First-principles data

We ran r2SCAN-D4//ωB97X-D3(BJ) on the gas-phase dissociation Mo(CO)2(NO) → Mo(CO)(NO) + CO (remark: not checked against measurements; a ground state's spin is unsure) and found that its bond dissociation energy at 0 K is 1.93 eV.

When the gas-phase dissociation TiCl2(OH) → TiCl2 + OH is calculated with B2GP-PLYP-D3(BJ)//ωB97X-D3(BJ) (remark: not checked against measurements), the bond dissociation energy at 0 K is 4.95 eV.

When the gas-phase dissociation AlH2(iBu) → AlH2 + iBu is calculated with ωB97M-V//ωB97X-D3(BJ) (remark: not checked against measurements), the bond dissociation energy at 0 K is 3.40 eV.

We ran CCSD(T)//ωB97X-D3(BJ) on the gas-phase dissociation H2NCH2CH2NH2 → NH2CH2CH2 + NH2 (parent molecule: ethylenediamine) (remark: not checked against measurements) and found that its bond dissociation energy at 0 K is 3.64 eV.

When the gas-phase dissociation n-C4F9 → C2F5 + C2F4 (parent molecule: nonafluorobutyl radical) is calculated with ωB97M-V//ωB97X-D3(BJ) (remark: not checked against measurements), the bond dissociation energy at 0 K is 1.57 eV.

We ran ωB97M-V//ωB97X-D3(BJ) on the gas-phase dissociation NiFCl → NiCl + F (remark: not checked against measurements; an electronic state is unsure) and found that its bond dissociation energy at 0 K is 4.62 eV.

We ran CCSD(T)//ωB97X-D3(BJ) on MoOCl₄ → MoOCl₃ + Cl (gas phase) (remark: not checked against measurements; some of this molecule's thresholds have a large triples correction) and found that its bond dissociation energy at 0 K is 2.02 eV.

We ran r2SCAN-D4//ωB97X-D3(BJ) on the gas-phase dissociation Ni(MeCp)(allyl) → Ni(MeCp) + allyl (remark: not checked against measurements) and found that its bond dissociation energy at 0 K is 3.57 eV.

We ran r2SCAN-D4//ωB97X-D3(BJ) on ZrHCl₂ → ZrHCl + Cl (gas phase) (remark: not checked against measurements) and found that its bond dissociation energy at 0 K is 5.32 eV.

When the reaction LaCl₃(PH₃)(g) → LaCl₃(g) + PH₃(g) is calculated with ωB97M-V//ωB97X-D3(BJ) (remark: not checked against measurements), the bond dissociation energy at 0 K is 0.63 eV.

When the reaction SiCl₂(OH)(g) → SiCl₂(g) + OH(g) is calculated with B2GP-PLYP-D3(BJ)//ωB97X-D3(BJ) (remark: not checked against measurements), the bond dissociation energy at 0 K is 3.58 eV.

When NOI → NO + I (gas phase) is calculated with PBE0-D3(BJ)//ωB97X-D3(BJ) (remark: not checked against measurements), the bond dissociation energy at 0 K is 0.74 eV.

When the reaction HfCl(OH)₂(g) → HfCl(OH)(g) + OH(g) is calculated with CCSD(T)//ωB97X-D3(BJ) (remark: not checked against measurements; the spin-orbit correction may lower a closed shell slightly too much), the bond dissociation energy at 0 K is 5.45 eV.

When the gas-phase dissociation AlH(NMe2) → AlH + NMe2 is calculated with PBE0-D3(BJ)//ωB97X-D3(BJ) (remark: not checked against measurements), the bond dissociation energy at 0 K is 2.52 eV.

When the gas-phase dissociation SiCl(OEt) → SiCl + OEt is calculated with r2SCAN-D4//ωB97X-D3(BJ) (remark: not checked against measurements; a structure keeps a stray imaginary mode), the bond dissociation energy at 0 K is 4.53 eV.

We ran PBE0-D3(BJ)//ωB97X-D3(BJ) on the gas-phase dissociation IrCp(NMe3) → Ir(NMe3) + Cp (remark: not checked against measurements) and found that its bond dissociation energy at 0 K is 3.50 eV.

When the gas-phase dissociation Ti(NEtMe) → Ti + NEtMe is calculated with CCSD(T)//ωB97X-D3(BJ) (remark: not checked against measurements; a ground state's spin is unsure), the bond dissociation energy at 0 K is 2.83 eV.

We ran B2GP-PLYP-D3(BJ)//ωB97X-D3(BJ) on the gas-phase dissociation GeHMeCl2 → GeHMeCl + Cl (remark: not checked against measurements) and found that its bond dissociation energy at 0 K is 4.17 eV.

We ran B2GP-PLYP-D3(BJ)//ωB97X-D3(BJ) on GeCl₃(NC₄H₈) → GeCl₂(NC₄H₈) + Cl (gas phase) (ligand: pyrrolidino) (remark: not checked against measurements) and found that its bond dissociation energy at 0 K is 3.79 eV.

When the gas-phase dissociation Sn(SiMe3)Cl3 → Sn(SiMe3)Cl2 + Cl is calculated with ωB97M-V//ωB97X-D3(BJ) (remark: not checked against measurements), the bond dissociation energy at 0 K is 3.75 eV.

We ran r2SCAN-D4//ωB97X-D3(BJ) on the gas-phase dissociation SiBr(NMe2) → Si(NMe2) + Br (remark: not checked against measurements) and found that its bond dissociation energy at 0 K is 3.80 eV.

When the gas-phase dissociation AsMe2(NHMe) → AsMe2 + NHMe is calculated with PBE0-D3(BJ)//ωB97X-D3(BJ) (remark: not checked against measurements), the bond dissociation energy at 0 K is 2.55 eV.

When the reaction NbCl₅(OH₂)(g) → NbCl₅(g) + H₂O(g) is calculated with PBE0-D3(BJ)//ωB97X-D3(BJ) (remark: not checked against measurements), the bond dissociation energy at 0 K is 0.59 eV.

We ran B2GP-PLYP-D3(BJ)//ωB97X-D3(BJ) on the gas-phase dissociation SiF3(dmp) → SiF2(dmp) + F (dmp: 3-dimethylaminopropyl) (remark: not checked against measurements) and found that its bond dissociation energy at 0 K is 6.80 eV.